Calculated properties

Formula & Space group & experiment & Theory & Remark & ΔEf [eV/atom] \\
\hline
Ca3ZnF8 & Cmmm & - & SevenNet-l3i5 (machine-learned potential) & - & -3.5 \\
cubic VC & - & formation enthalpy -102.6 kJ/mol (298 K) & DFT-PBE & - & -0.5 \\
NbCo2Ti & P4/mmm & - & PET-OMat-S (machine-learned potential) & - & -0.3 \\
W3Cr2Si3 & Cmcm & - & DFT-PBE & - & 0.0 \\
SnSi2 & I4/mmm & - & PET-OMAD-S (machine-learned potential) & - & 0.3 \\
CoMoO3F2 & Cmcm & - & PBE+U & - & -2.2 \\
ordered W0.5Mo0.5N & Pmm2 & - & DFT (r2SCAN) & - & -0.3 \\
TiWCu2 & P4mm & - & DFT (r2SCAN) & - & 0.2 \\
SnCSi6 & P-42m & - & rev-vdW-DF2 & - & 0.3 \\
LiCrMo2O8 & P-1 & - & PBE+U & - & -2.2 \\
K6BiAs & P4/mmm & - & DFT-PBE & - & -0.3 \\
ZrS2 & P-3m1 & formation enthalpy -138 kcal/mol (298 K) & DFT-PBEsol & doubtful: it includes the strain energy of another functional's geometry & -1.6 \\
ZrSnS4 & P2/m & - & PBE+D3(BJ) & - & -1.0 \\
InCuS & Pma2 & - & optB88-vdW & doubtful: it includes the strain energy of another functional's geometry & -0.2 \\
ordered GeS1.75Se0.25 & R3m & - & BLYP & - & -0.2 \\
Sc2GaN3 & I4/mmm & - & DFT (r2SCAN) & doubtful: it includes the strain energy of another functional's geometry & -1.5 \\